DFT results

We ran PBEsol on the (110) surface of TiMo2Al [F-43m] (4.4 Å film) and found that its surface energy per unit area is 2.30 J/m2.